a shorted Hf0.5Zr0.5O2-based FeCAP (Pca21 phase, (111) orientation) with Rh(111) electrodes (6 cation planes thick, ordered alloy, fcc Rh strained to fit the film, abrupt single-domain model, polarization counted from cubic fluorite, with 1 O removed for each outermost cation at its top interface, polarized away from the top interface, planes counted from the interface that the polarization points away from) was studied in r2SCAN+rVV10 (remark: not checked against measurements), where its layer-projected DOS at the Fermi energy, cation layer 1 equals 0.17 per eV per cation, its layer-projected DOS at the Fermi energy, cation layer 2 equals 0.0064 per eV per cation, its layer-projected DOS at the Fermi energy, cation layer 3 equals 0.00032 per eV per cation, its layer-projected DOS at the Fermi energy, cation layer 4 equals 0.00027 per eV per cation, its layer-projected DOS at the Fermi energy, cation layer 5 equals 0.0047 per eV per cation and its layer-projected DOS at the Fermi energy, cation layer 6 equals 0.086 per eV per cation. non-defect Si-O bond near the interface of a-SiO2 covered by a-Al2O3 (0.4 Å into the amorphous Al2O3 from interface 1, total charge 0, reaction: Si-O + H2 → Si-H + H-O) was studied in DFT-HSE06 (remark: one path at one site in one model; more than one step, with one saddle converged; not checked against measurements), where its barrier for the forward reaction equals 2.96 eV and its back-reaction barrier, Eb,rev equals 2.24 eV. Within DFT-PBEsol, the band of the symmetric C-H stretch of CH3 bonded to N (2 modes per cell) at the reacting site after the step O-HfCl3* + Me2NNH2 → O-HfCl2(NHNMe2)* + HCl (earlier: HfCl4 binds at O-H and loses Cl as HCl) on hydroxylated α-cristobalite SiO2(101) (single silanols, 4.9 OH/nm²) (simulation cell of 1.6 nm²) (remark: not checked against measurements; the product may have lower forms; rough, from few k-points) is found to have an absolute IR intensity A per cell (E ∥ surface, both directions summed) of 64 km/mol. a CuInP2S6-type monolayer of CuGaP2Se6 in its polar form (the polar form is taken with its dipole pointing up, doped by two symmetric gates, carriers at 300 K, atoms held fixed, steps are vacuum above minus below, each extrapolated to the plane midway between the outermost atoms) was studied in DFT (LDA) (remark: not checked against measurements), where its potential step at a p-type carrier density of 10×10¹³ cm⁻² equals 339.9 mV, its potential step at a p-type carrier density of 3×10¹³ cm⁻² equals 348.0 mV, its potential step at a p-type carrier density of 1×10¹³ cm⁻² equals 339.1 mV, its built-in potential step without free carriers equals 330.2 mV, its electrostatic potential difference across the stack at an electron concentration of 1×10¹³ cm⁻² equals 324.3 mV and its electrostatic potential difference across the stack at an electron concentration of 3×10¹³ cm⁻² equals 315.9 mV. Within harmonic transition-state theory on RPBE//rev-vdW-DF2, the TaF5* + H* → TaF4* + HF* step on Al-terminated Al3Ta(110) bearing a H precoverage of 17.2 atoms per nm² (A = 1.4 nm²) (remark: the surface itself rearranges; the barrier may be too high, as the path starts above the reactants' lowest state; the layer rearranges into a higher form than its reference, and a lower one may exist; the search may have missed a lower arrangement of the layer; may include a further rebuilding of the surface; only an estimate, as no saddle converged; may be too fast, as any rise to the separated fragments isn't counted) is found to have a log₁₀(k1/s⁻¹), forward step, per site with θ = 1 for each adsorbed reactant, T = 200 °C of -34.6, a log₁₀(k1/s⁻¹), forward step, per site with θ = 1 for each adsorbed reactant, T = 300 °C of -26.5 and a log₁₀(k1/s⁻¹), forward step, per site with θ = 1 for each adsorbed reactant, T = 400 °C of -20.8. the reaction CH3NH* → CH3* + NH* on Al/Cu-terminated θ-CuAl2(101) was studied in r2SCAN+rVV10//rev-vdW-DF2 (remark: the same calculation in rev-vdW-DF2 missed its lab check), where its barrier height from the adsorbed reactant to the transition state equals 2.23 eV. Within RPBE, an O–vacancy defect pair (O_Se–V_W) in 2H-WSe2 (P63/mmc) (2H polytype, at the measured lattice, charge -2, C1 but nearly Cs symmetry, local vibrational mode: the highest of 3) (remark: the ground state's spin is unsure) is found to have a harmonic frequency calculated in the 72-atom host supercell with one k-point of 582 1/cm. Within DFT-r2SCAN, a S vacancy (V_S) in 2H-WS2 (N↑ − N↓ equivalent to 0 μB at q = 0 and 1 μB at q = -1) (remark: this method missed its lab check) is found to have a (0/-1) CTL above the VBM of 0.89 eV and a (0/-1) CTL below the CBM of 0.20 eV. Interstitial Mo (Mo_i) in rhombohedral Bi2Te3 was studied in DFT-HSE06, where its distance between Mo and its nearest neighbor Te in the +3 charge state equals 2.83 angstrom, its distance between Mo and its nearest neighbor Te in the +1 charge state equals 2.78 angstrom and its distance between Mo and its nearest neighbor Te in the 0 charge state equals 2.81 angstrom. An In atom (bonded to 5 O; 3.46 Å from the defect) at interstitial H (charge -1; as H on metal; nearest metals Zn at 1.7 Å, Zn at 1.8 Å, Zn at 2.4 Å, Zn at 3.0 Å and Zn at 3.3 Å) in indium zinc oxide (amorphous, 1 In per 3 Zn) was studied in HSE06 on r2SCAN geometries (remark: such values missed their lab check, which had only other elements; a learned potential made the glass; it may ionize in a larger cell; usually not the lowest form at this charge), where its ¹¹⁵In quadrupole coupling C_Q (eQV_zz/h) equals 156 MHz. Al[CH3CH(CH2)CH3]3 adsorbed on Ni2Al3(10-11) terminated by a layer of Al atoms was studied in detailed balance with unit sticking on rev-vdW-DF2 (remark: this method missed its lab check on binding energies; some starts fell apart, so it may be short-lived), where its log₁₀ of the desorption rate coefficient in s⁻¹ at 200 °C equals 3.4, its log₁₀ of the desorption rate coefficient in s⁻¹ at 300 °C equals 6.1 and its log₁₀ of the desorption rate coefficient in s⁻¹ at 400 °C equals 7.9. An O atom (bonded to 3 Ga; 2.84 Å from the defect) at interstitial H (charge -1; as H on metal; nearest metals Ga at 1.6 Å, Zn at 2.2 Å, Zn at 2.8 Å, Ga at 2.9 Å and Ga at 3.0 Å) in amorphous Ga-Zn oxide (Ga:Zn = 5:1) was studied in DFT-r2SCAN (remark: not checked against measurements; a learned potential made the glass; usually not the lowest form at this charge; without the cell's charged background, about 0.2 eV higher per unit of positive charge; with the core hole its sign may differ), where its O 1s binding energy shift in the initial-state approximation, relative to the O mean in the pristine film equals 0.36 eV and its initial-state O 1s core-level binding energy shift relative to the same atom in the defect-free structure equals 0.02 eV.